{"compound": "AgAlGeS4", "space_group": "I-4, No. 82", "method": "HSE06", "ΔEf [eV per atom]": -0.7}